Computed values

Task: estimate the r²SCAN result for a (0 0 1)-oriented surface of BaTi6O13 (barium hexatitanate) (space group P-1, triclinic) (outermost layer 2 O, subsurface Ti, from the bulk band edges).
Answer: VBM depth below vacuum 7.5 eV

Task: estimate the HSE06 result for a F(Se) center in BSe3Tl3 (space group P2_1/m, monoclinic) (crystallographic site 4f, (x, y, z) = (0.25, 0.58, 0.17)).
Answer: donor level (+1/0) above Ev 1.23 eV and donor level (+1/0) below Ec 0.00 eV

Task: estimate the r²SCAN with HSE06 band edges result for a V(N) center in wurtzite indium nitride (at the chemical potentials of the host's decomposition phases) (remark: further charges may be stable).
Answer: E_form (EF at midgap) 0.27 eV

Q: What does r²SCAN give for a random alloy of Cu2Zn0.5Mn0.5SiS4 (space group Pmn21)?
A: The mean Zn–S NN distance is 2.36 Å and the mean Mn–S NN distance is 2.41 Å.

Task: estimate the r²SCAN result for the (11-20) surface of In6WO12 (space group R-3) (ending in In over O, O, In and O).
Answer: surface LUMO depth below the bulk conduction band minimum 0.16 eV and average surface stress (fxx + fyy)/2 (positive in tension) 0.5 N/m

Q: What does HSE06 give for interstitial Bi in Bi6TeO12 (space group R-3)?
A: The transition level (+3/+1) above Ev is 1.96 eV and the transition level (+3/+1) below Ec is 1.56 eV.

Q: What does r²SCAN+rVV10 give for a (10-11)-oriented surface of Bi2Mg2Yb (space group P-3m1, trigonal) (outermost layer Mg, subsurface Bi)?
A: The surface energy γ is 0.6 J/m2.

Task: estimate the r²SCAN result for the (S(O) + C(O)) complex in α-quartz silica (space group P3_221, trigonal) (remark: the host may rearrange around C_O–S_O(+2)).
Answer: binding energy of the complex (energy cost of separating the pair) for (C(O)-S(O))⁺² from C(O)⁺² + S(O)⁰ 2.24 eV

Q: What does r²SCAN give for a neutral V(Pb) center in LaMgPbPr (space group F-43m, cubic) (in the lead-rich limit)?
A: The E_f is 2.6 eV.

Q: What does r²SCAN give for a (0 1 0)-oriented surface of Bi3NbO7 (space group P-1, triclinic) (outermost layer Bi, subsurface Bi and O)?
A: The surface energy γ is 0.6 J/m2.

Q: What does HSE06 give for a (0001)-oriented surface of hexagonal yttrium oxysulfide (space group P-3m1, trigonal) (outermost layer O, subsurface Y, from the bulk band edges)?
A: The VBM depth below vacuum is 5.9 eV.

Task: estimate the r²SCAN with HSE06 band edges result for a Br(Se) center in B2BaSe6 (space group Cmce, orthorhombic) (8f (0, 0.1, 0.36), growth conditions giving the lowest defect formation energy) (remark: further charges may be stable).
Answer: formation energy E_f of the defect with charge +1 for a Fermi level at the top of the valence band 0.66 eV and formation energy E_f of the defect with charge -1 for a Fermi level at the top of the valence band 2.83 eV

Task: estimate the r²SCAN+U result for a (1 0 0)-oriented surface of Ba2FeTaO6 (barium iron tantalate) (space group Fm-3m, cubic) (outermost layer Ba2O2, subsurface FeTaO4, from the bulk band edges).
Answer: conduction band minimum below the vacuum level 1.1 eV

Q: What does HSE06 give for the (001) surface of Mg2FeTeO6 (space group P1) (ending in Mg over 3 O and Te, from the bulk band edges)?
A: The VBM depth below vacuum is 4.6 eV.

Q: What does r²SCAN give for a substitutionally disordered alloy of Sr1.5Ba1.5V2O8 (space group R-3m, rhombohedral)?
A: The energy of mixing is 8.6 meV atom⁻¹, the interaction parameter Ω is 0.149 eV per shared site, the mass density is 4.83 g/cm3 and the unit-cell volume increase over the Vegard value is 0.3 %.

Task: estimate the r²SCAN+rVV10 result for a (0 0 1)-oriented surface of BaS4SiSr (space group P2_1/m, monoclinic) (outermost layer Ba, subsurface S).
Answer: ESS − EV (filled surface states) 0.12 eV and average surface stress (fxx + fyy)/2 (positive in tension) 0.4 N/m

Q: What does r²SCAN give for a (1 -1 1)-oriented surface of Al2Cs2O9P2 (space group P-1, triclinic) (outermost layer O, subsurface O and AlO)?
A: The surface energy γ is 0.4 J/m2.

Task: estimate the HSE06 result for the (W(Hf) + Sr(Hf)) complex in HfZrO4 (HZO) (space group Pc, monoclinic) (ordered alloy).
Answer: spin magnetic moment in the 0 charge state 0 μB, spin magnetic moment in the -1 charge state 1 μB, spin magnetic moment in the -2 charge state 2 μB and spin magnetic moment in the -3 charge state 3 μB

Task: estimate the r²SCAN result for the (0001) surface of Ba3NiIr2O9 (space group P63/mmc) (ending in half a plane of Ni over BaO3).
Answer: site-projected magnetic moment of the outermost Ni atoms 1.41 μB and site-projected magnetic moment of the outermost Ir atoms 0.76 μB

Q: What does r²SCAN give for a (0 0 1)-oriented surface of Ca2O8Se3 (space group P-1, triclinic) (outermost layer O, subsurface SeO)?
A: The surface energy γ is 0.4 J/m2.

Q: What does r²SCAN+U give for a (1 0 0)-oriented surface of cubic perovskite potassium manganese fluoride (outermost layer MnF2, subsurface KF, from the bulk band edges)?
A: The VBM depth below vacuum is 5.1 eV.

Task: estimate the r²SCAN result for the (001) surface of CaAu (space group Cmcm) (ending in CaAu over CaAu).
Answer: work function φ 3.0 eV

Q: What does r²SCAN+rVV10 give for a substitutionally disordered alloy of Ga0.633Ru0.367Sb (space group F-43m, cubic) (remark: The cell didn't keep the structure that is given, since its atoms moved up to 2.6 Å from their sites and it was strained by 10%, so its values are those of a distorted form)?
A: The energy of mixing is -38.8 meV atom⁻¹, the interaction parameter Ω is -0.334 eV per shared site, the mass density is 6.99 g/cm3 and the unit-cell volume increase over the Vegard value is -9.3 %.

Task: estimate the r²SCAN+rVV10 result for a (1 1 0)-oriented surface of As4CdIn2Si (space group I-42m, tetragonal) (outermost layer As, subsurface 2 In, from the bulk band edges).
Answer: conduction band minimum below the vacuum level 4.5 eV